DFT results

NiCuIn3 (P3m1) (uniaxial strain ∥ [1-100]: -1%) was studied in PET-OMat-S (machine-learned potential), where its strain-induced change in total energy equals 0.433 meV per atom and its uniaxial normal stress (compression negative) equals -0.757 GPa.

In6AlP5As2 (R3m) (ε_biax = +3% in the (0001) plane) was studied in GFN1-xTB (tight binding), where its strain-induced change in total energy equals 15.07 meV per atom and its average in-plane stress (tensile positive) equals 3.031 GPa.

CoNi2Cu3 (Pmmm) (uniaxial strain ∥ [010]: -2%) was studied in EAM (force field), where its strain-induced change in total energy equals 1.476 meV per atom and its uniaxial normal stress (compression negative) equals -2.006 GPa.

vacancy-ordered double perovskite potassium hexabromostannate (Fm-3m) (ε_biax = -0.75% in the (001) plane) was studied in GGA-PBEsol, where its strain-induced change in total energy equals 0.288 meV per atom and its average in-plane stress (tensile positive) equals -0.152 GPa.

Within r2SCAN meta-GGA, ordered Cd0.5Hg0.5S0.5Se0.5 (R3m) (uniaxial strain ∥ [0001]: -1.5%) is found to have a strain-induced change in total energy of 1.226 meV per atom and a uniaxial normal stress (compression negative) of -0.898 GPa.

Within PET-OMat-S (machine-learned potential), Co2Ni3Si10 (I4/mmm) (ε_biax = -3% in the (001) plane) is found to have a strain-induced change in total energy of 12.34 meV per atom and an average in-plane stress (tensile positive) of -5.346 GPa.

Within MACE-MPA-0 (machine-learned potential), HgMnS2 (Cm) (ε_biax = -2.4% in the (001) plane) is found to have a strain-induced change in total energy of 6.421 meV per atom and an average in-plane stress (tensile positive) of -1.725 GPa.

Within EAM (force field), CoNi3Al4 (R-3m) (ε_biax = -1.5% in the (0001) plane) is found to have a strain-induced change in total energy of 6.052 meV per atom and an average in-plane stress (tensile positive) of -5.720 GPa.

Within PET-OMat-S (machine-learned potential), Co3NiGeSi3 (R3) (shear strain of +0.75% between the [11-20] and [1-100] directions) is found to have a strain-induced change in total energy of 0.196 meV per atom and a shear stress τ of 0.721 GPa.

A 2D form of carbon (uniaxially strained in-plane by +1.5%, normal to a shortest lattice vector) was studied in GGA-PBEsol, where its strain-induced change in total energy equals 5.890 meV per atom and its in-plane uniaxial stress (+ tensile, − compressive) equals 5.034 N/m.

ScSr2TaO6 (Pmm2) (uniaxial strain ∥ [100]: +1%) was studied in GGA-PBE, where its strain-induced change in total energy equals 1.141 meV per atom and its uniaxial normal stress (compression negative) equals 2.788 GPa.

Within GGA-PBE, Sr2TiSnO6 (I4/m) (ε_biax = -2.4% in the (001) plane) is found to have a strain-induced change in total energy of 13.53 meV per atom and an average in-plane stress (tensile positive) of -6.960 GPa.